Computed values

Calculations on Rb2ZnSnSe4 [#121] with r²SCAN+rVV10 yield a rubidium 4p occupation number per atom of 6.0, a mean energy of the filled rubidium 4p states measured from the valence band edge of -10.47 eV, a zinc 3d occupation number per atom of 10, a mean energy of the filled zinc 3d states measured from the valence band edge of -5.91 eV, a tin 5s occupation number per atom of 1.3 and a mean energy of the filled tin 5s states measured from the valence band edge of -7.54 eV.